formula	space group	theory	remark	ω_max(Γ) [cm⁻¹]
In4NAs3	Pmm2	PET-OMat-S (machine-learned potential)	without LO-TO splitting	448